crystal & space group & system & method & electronic density of states near the Fermi level (within about 0.4 eV) [states/eV per atom] \\
\hline
Ti4AgAl5 & P4/mmm & neutral Al vacancy (site 1 of 3), 40-atom cell & GGA-PBEsol & 0.739 \\
IrIn3 & P42/mnm & Ag_In (8-fold site), sublattice concentration 1/24 & HSE & 0.271 \\